Computed values

Ba2Cr2F11Rb (space group I4/mmm) was studied in r²SCAN+U, where its Ba quadrupolar coupling constant CQ (absolute value) equals 16.2 MHz, its highest NQR transition frequency for Ba equals 8.11 MHz, its electric field gradient Vzz at Cr equals 0.80 ×10²¹ V/m², its quadrupole asymmetry parameter for chromium equals 0.00, its Cr quadrupolar coupling constant CQ (absolute value) equals 2.90 MHz and its highest NQR transition frequency for Cr equals 1.45 MHz.

Within r²SCAN+rVV10, BiBrSbSe (space group R-3m) is found to have a Sb quadrupolar coupling constant CQ (absolute value) of 153 MHz, a highest NQR transition frequency for Sb of 45.9 MHz, an electric field gradient Vzz at Se of -4.14 ×10²¹ V/m², a quadrupole asymmetry parameter for selenium of 0.00, an electric field gradient Vzz at Br of 7.71 ×10²¹ V/m² and a quadrupole asymmetry parameter for bromine of 0.00.

Within r2SCAN, CaPd9Bi2 (space group P4/mmm) is found to have a Bi quadrupolar coupling constant CQ (absolute value) of 4.29 MHz and a highest NQR transition frequency for Bi of 0.715 MHz.

Within r²SCAN+rVV10, C14H20AuNS (space group P-1) is found to have a S quadrupolar coupling constant CQ (absolute value) of 29.9 MHz and a highest NQR transition frequency for S of 15.7 MHz.